First-principles data

With r²SCAN, we obtain for ordered Ba<sub>0.5</sub>Sr<sub>0.5</sub>O (P4/nmm) a calculated band gap of 2.59 eV. Calculations on Sc<sub>2</sub>YNa<sub>3</sub>O<sub>6</sub> (C2/m) with GW (G₀W₀@r²SCAN) yield a calculated band gap of 6.99 eV. With r²SCAN, we obtain for La2Pt2InPbGe2 (Immm) a calculated band gap of 0.00 eV. Calculations on LaRbO<sub>2</sub> (R-3m) with HSE06 yield a calculated band gap of 4.83 eV. With an optimally tuned hybrid with spin-orbit coupling, we obtain for β-gallium sesquioxide a calculated band gap of 5.12 eV. As measured, it has a band gap of 4.6 eV (β). Calculations on 12R-PbI2 (R-3m) with HSE06 yield a calculated band gap of 2.94 eV. Measurements on PbI2 (hexagonal, P-3m1) find a band gap of 2.57 eV. Calculations on Cs2PdF6 (Fm-3m) with DD-r²SCANH with spin-orbit coupling yield a calculated band gap of 7.87 eV. Calculations on KAcPb2 (Fm-3m) with r²SCAN+rVV10 yield a calculated band gap of 0.00 eV. Calculations on Al<sub>7</sub>Cu<sub>16</sub>Tm<sub>6</sub> (Fm-3m) with r²SCAN (remark: 4f levels left out) yield a calculated band gap of 0.00 eV. Calculations on inverse perovskite InLu<sub>3</sub>N with r²SCAN+rVV10 yield a calculated band gap of 0.00 eV. Calculations on Ba2Cu3TaO6 (P63/mcm) with r²SCAN yield a calculated band gap of 2.03 eV. With r²SCAN+rVV10, we obtain for TiLiON (P-3m1) a calculated band gap of 1.32 eV. With HSE06, we obtain for Na3ScBr6 (No. 163) a calculated band gap of 4.87 eV. Calculations on silver zinc iodide (I-4) with r²SCAN yield a calculated band gap of 2.53 eV. Calculations on CuPbBS<sub>3</sub> (P2<sub>1</sub>3) with HSE06 yield a calculated band gap of 2.17 eV. Calculations on ordered K<sub>0.2</sub>Na<sub>0.8</sub>Cl (R-3m) with DD-RSH-CAM yield a calculated band gap of 8.93 eV. With HSE06, we obtain for sodium beryllate (P2<sub>1</sub>/c) a calculated band gap of 4.48 eV. With r²SCAN, we obtain for rock-salt ZrS (Fm-3m) a calculated band gap of 0.00 eV. Experimentally, it has a band gap of 0 eV (NaCl type, a metal, no gap). With HSE06, we obtain for CsPb2Cl9 (P63/mmc) a calculated band gap of 2.25 eV. Calculations on Pt<sub>4</sub>LaRb (R-3m) with r²SCAN+rVV10 yield a calculated band gap of 0.00 eV. With r²SCAN, we obtain for LaO<sub>2</sub>H<sub>2</sub>Br (P2<sub>1</sub>/m) a calculated band gap of 4.58 eV. With HSE06, we obtain for SrAgSb (P4/nmm) a calculated band gap of 0.22 eV. With r²SCAN, we obtain for Hf2CuAl5 (P4/mmm) a calculated band gap of 0.00 eV. Calculations on AlGaMgO<sub>4</sub> (P4<sub>1</sub>22) with r²SCAN yield a calculated band gap of 4.51 eV. Calculations on NaTeF5 (Cm) with r²SCAN yield a calculated band gap of 5.85 eV. With r²SCAN, we obtain for Rh3PbC (Pm-3m) a calculated band gap of 0.00 eV. With HSE06, we obtain for SrNaSb (P4/nmm) a calculated band gap of 1.56 eV. Calculations on SnLuNaO<sub>4</sub> (Pnma) with r²SCAN+rVV10 yield a calculated band gap of 2.31 eV. With HSE06, we obtain for Cu3TaTe4 (P-43m) a calculated band gap of 1.75 eV. With r²SCAN+rVV10, we obtain for Ni<sub>4</sub>La<sub>3</sub>I (P-6m2) a calculated band gap of 0.00 eV. Calculations on Rh<sub>3</sub>Sc<sub>2</sub>Si<sub>5</sub> (P4/mnc) with r²SCAN yield a calculated band gap of 0.00 eV. Calculations on LaN<sub>2</sub> (I4/mcm) with GGA-PBE yield a calculated band gap of 0.00 eV.